Computed values

According to r2SCAN, Ba<sub>2</sub>TiSnO<sub>6</sub> in Fm-3m (at 300 K) has a median mean free path of heat carriers of 42 nm, a median heat-carrier speed of 3.3 km/s and a thermal-conductivity-weighted median phonon lifetime of 9.5 ps.